Calculated properties

At the r²SCAN level, Ba4CaAu2O8 [I4/mmm] shows a ρ of 7.37 g/cm^3, an E_compound − E_competing phases of 101 meV atom⁻¹ and an E_coh of 4.69 eV per atom.